Computed values

compound  case  theory  remark  quadrupole coupling C_Q of ¹¹⁵In [MHz]  field-gradient asymmetry η
amorphous InGaZnO4  In atom (bonded to 6 O; 3.98 Å from the defect) at an O vacancy (charge 0; the missing O was bonded to 2 In, 1 Ga and 1 Zn; nearest metals In at 2.0 Å, In at 2.1 Å, Ga at 2.4 Å, Zn at 2.4 Å and In at 3.2 Å)  DFT (r2SCAN)  such values missed their lab check, which had only other elements; a learned potential made the glass  249  0.77